Calculated properties

Crystal & System & Theory & Remark & Result \\
\hline
dissociation of gaseous CrOF2⁺ into CrF2 and O⁺ & - & ωB97M-V//ωB97X-D3(BJ) & not checked against measurements & 0 K dissociation energy 7.01 eV \\
interstitial hydrogen in low-density amorphous InGaZnO4 (4.75 g/cm³) & O-site average, CN(O–Ga) = 3 & r²SCAN & a learned potential made the glass; not checked against measurements & energy relative to the mean O site, charge state +1 0.17 eV \\
Al(C2H5)3 adsorbate on the Al/Ir-terminated IrAl(110) facet & - & detailed balance with unit sticking on optB88-vdW//rev-vdW-DF2 & the same calculation in rev-vdW-DF2 missed its lab check on binding energies; a bond is so stretched that an adsorbate may be little more than its pieces; some starts fell apart, so it may be short-lived & log10 of the desorption rate constant in s⁻¹ at 200 °C -2.2; log10 of the desorption rate constant in s⁻¹ at 300 °C 1.4; log10 of the desorption rate constant in s⁻¹ at 400 °C 3.9 \\
otherwise H-saturated Si(001)(2×1) containing rebonded SB steps & reaction Cl* + H* → HCl(g) (recombinative desorption) at the two atoms of the upper terrace's last dimer (Si-Cl and Si-H), 4.73 nm² surface cell & HSE06-D3(BJ)//r²SCAN+rVV10 & r2SCAN+rVV10 missed its lab check on barriers; a bare dimer is flat rather than buckled in some state & reaction barrier 2.63 eV; energy barrier of the reverse surface reaction, from adsorbed products 0.03 eV; energetic span δE, max(E_j − E_i) with state j after state i, desorption included 2.90 eV \\